At the HSE06 level, the Te_Sb defect (site 2 of 2) in ordered GaAs0.75Sb0.25 (Cm) (substitution level 1/6) (remark: doubtful: it includes the strain energy of another functional's geometry) shows a substitution energy E_sub of 0.42 eV.
At the PBEsol level, the Sc_Ga^0 defect (site 1 of 4) in ScGa4AlN6 (P3m1) (36-atom supercell, elemental reference states) shows a defect formation energy of -1.95 eV.
At the optB88-vdW level, TiHfCN (P4/mmm) shows a theoretical energy gap of 0.00 eV.
According to mTASK, a neutral Li vacancy (site 2 of 5) in Li8TeSe3O16 (P2) (28-atom cell) has a theoretical energy of the lowest unoccupied state relative to the highest occupied state of 1.286 eV.